Simulation summary

We ran HSE03 on Cd₆S₄TeSe [C2] (remark: doubtful: it includes the strain energy of another functional's geometry) and found that its energy relative to the composition-weighted average of Cd₃S₂Se and Cd₃S₂Te in their C2/c forms is 2.074 meV per atom.